crystal & space group & case & method & remark & result \\
\hline
Sn$_{2}$CdGeO$_{4}$ & Cm, monoclinic & lattice parameters set to ZnSn$_{2}$GeO$_{4}$ values & rev-vdW-DF2 & - & avg. NN distance r$_{NN}$ 2.106 Å; average of the 2 shortest interatomic distances from the Cd site 2.264 Å \\
GaAl$_{2}$InPAs$_{3}$ & Pm, monoclinic & (001) biaxial strain, ε$_{∥}$ = +1.5%, ε$_{⊥}$ = 0 & GGA-PBEsol & - & avg. NN distance r$_{NN}$ 2.455 Å; smallest first-neighbour distance of phosphorus 2.381 Å; maximum distance from P to its first-shell neighbors 2.564 Å \\
ScSbSeTe$_{2}$ & - & 2D sheet & GGA-PBE & - & avg. NN distance r$_{NN}$ 2.874 Å; thickness excluding van der Waals radii 6.996 Å; unit cell dimension a 4.158 Å; average of the 6 shortest interatomic distances from the Sc site 2.952 Å \\
ordered Ba0.5Ca0.5NbO3 & P4/mmm & shear strain of +3.6% between the [001] and [110] directions & r²SCAN & - & avg. NN distance r$_{NN}$ 2.168 Å; smallest first-neighbour distance of oxygen 1.972 Å; maximum distance from O to its first-shell neighbors 2.066 Å \\
tantalum(IV) oxide & Pa$\bar{3}$, cubic & lattice parameters set to RuO$_{2}$ values & r²SCAN & - & avg. NN distance r$_{NN}$ 1.981 Å; average of the 6 shortest interatomic distances from the Ta site 1.981 Å \\
CoSi & P213 & on the lattice of RhSi & r²SCAN & - & avg. NN distance r$_{NN}$ 2.299 Å; average of the 7 shortest interatomic distances from the Co site 2.524 Å \\
GeSSe & - & 2D sheet, lattice parameters set to HfSSe values & LDA & - & avg. NN distance r$_{NN}$ 2.469 Å; thickness excluding van der Waals radii 2.938 Å; average of the 6 shortest interatomic distances from the Ge site 2.514 Å \\
Sn$_{3}$TiS$_{5}$Se$_{3}$ & P3m1, trigonal & -2.4% axial strain in the [1$\bar{1}$00] direction & PBE+D3(BJ) & doubtful: the cells may differ in a second way, such as a distortion that only some of them made, so their differences needn't come from the stated change & avg. NN distance r$_{NN}$ 2.548 Å \\
Ni$_{2}$Pt$_{2}$Co$_{2}$RuMn & P4/mmm, tetragonal & (001) biaxial strain, ε$_{∥}$ = -3.6%, ε$_{⊥}$ = 0 & GGA-PBE & - & avg. NN distance r$_{NN}$ 2.486 Å; smallest first-neighbour distance of ruthenium 2.427 Å; maximum distance from Ru to its first-shell neighbors 2.713 Å \\
PbSb$_{2}$Te$_{4}$ & - & 2D sheet & GGA-PBE & - & avg. NN distance r$_{NN}$ 3.109 Å; thickness excluding van der Waals radii 11.25 Å; unit cell dimension a 4.398 Å; average of the 6 shortest interatomic distances from the Pb site 3.243 Å \\
HgCaCl$_{4}$ & - & 2D sheet & GGA-PBEsol & - & avg. NN distance r$_{NN}$ 2.693 Å; thickness excluding van der Waals radii 2.923 Å; unit cell dimension a 3.978 Å; length of lattice vector b 6.793 Å; average of the 6 shortest interatomic distances from the Hg site 2.687 Å \\
CuCoSi$_{2}$ & Pmn2$_{1}$, orthorhombic & (100) biaxial strain, ε$_{∥}$ = -2.25%, ε$_{⊥}$ = 0 & GGA-PBE & - & avg. NN distance r$_{NN}$ 2.267 Å; smallest first-neighbour distance of copper 2.255 Å; maximum distance from Cu to its first-shell neighbors 2.681 Å \\
TaMoS$_{2}$Se$_{2}$ & P3m1, trigonal & lattice parameters set to MoReS$_{2}$Se$_{2}$ values & PBE+D3(BJ) & - & avg. NN distance r$_{NN}$ 2.471 Å; average of the 6 shortest interatomic distances from the Ta site 2.474 Å \\
Cd$_{2}$Mg$_{2}$S$_{3}$Se & Cmmm, orthorhombic & (010) biaxial strain, ε$_{∥}$ = +2%, ε$_{⊥}$ = 0 & GGA-PBE & - & avg. NN distance r$_{NN}$ 2.720 Å; smallest first-neighbour distance of cadmium 2.696 Å; maximum distance from Cd to its first-shell neighbors 2.776 Å \\
Cu$_{2}$OSe & P$\bar{4}$m2, tetragonal & under +2.25% shear between [100] and [001] & GGA-PBE & - & avg. NN distance r$_{NN}$ 2.101 Å; smallest first-neighbour distance of selenium 2.402 Å; maximum distance from Se to its first-shell neighbors 2.412 Å \\
Cs2InSbBr6 & Fm-3m & -3% biaxial strain in the (111) plane, other dimensions held & GGA-PBEsol & - & avg. NN distance r$_{NN}$ 3.014 Å; smallest first-neighbour distance of indium 2.870 Å; maximum distance from In to its first-shell neighbors 2.870 Å \\
Ba2TiSnO6 & P4/mmm & -1.5% biaxial strain in the (001) plane, other dimensions held & GGA-PBEsol & - & avg. NN distance r$_{NN}$ 2.147 Å; smallest first-neighbour distance of tin 2.003 Å; maximum distance from Sn to its first-shell neighbors 2.101 Å \\
LaYCl$_{6}$ & P$\bar{6}$, hexagonal & (0001) biaxial strain, ε$_{∥}$ = +3%, ε$_{⊥}$ = 0 & r²SCAN & - & avg. NN distance r$_{NN}$ 2.881 Å; smallest first-neighbour distance of chlorine 2.840 Å; maximum distance from Cl to its first-shell neighbors 3.559 Å \\
AlGaB$_{2}$N$_{4}$ & Amm2, orthorhombic & uniaxial ε_[100] = +2%, ε$_{⊥}$ = 0 & GGA-PBEsol & - & avg. NN distance r$_{NN}$ 1.700 Å; smallest first-neighbour distance of gallium 1.890 Å; maximum distance from Ga to its first-shell neighbors 1.902 Å \\
NbVO$_{4}$ & Pmmm, orthorhombic & (001) biaxial strain, ε$_{∥}$ = +1.5%, ε$_{⊥}$ = 0 & GGA-PBE & - & avg. NN distance r$_{NN}$ 2.009 Å; smallest first-neighbour distance of oxygen 2.001 Å; maximum distance from O to its first-shell neighbors 2.065 Å \\
MoW$_{2}$Si$_{6}$ & C222, orthorhombic & under +3% shear between [001] and [010] & GGA-PBEsol & - & avg. NN distance r$_{NN}$ 2.545 Å; smallest first-neighbour distance of silicon 2.541 Å; maximum distance from Si to its first-shell neighbors 2.675 Å \\
ordered HgS$_{0.5}$Se$_{0.5}$ & P3m1, trigonal & lattice parameters set to Cd$_{2}$SSe values & GGA-PBEsol & - & avg. NN distance r$_{NN}$ 2.567 Å; average of the 4 shortest interatomic distances from the Hg site 2.583 Å \\
Fe7Co5Ni2 & P2/m & +2% uniaxial strain along [001], other dimensions held & GGA-PBEsol & - & avg. NN distance r$_{NN}$ 2.422 Å; smallest first-neighbour distance of nickel 2.418 Å; maximum distance from Ni to its first-shell neighbors 2.785 Å \\
Al$_{2}$GaInSe$_{6}$ & P$\bar{3}$m1, trigonal & (10$\bar{1}$0) biaxial strain, ε$_{∥}$ = +3%, ε$_{⊥}$ = 0 & PBE+D3(BJ) & - & avg. NN distance r$_{NN}$ 2.540 Å; smallest first-neighbour distance of aluminum 2.388 Å; maximum distance from Al to its first-shell neighbors 2.476 Å \\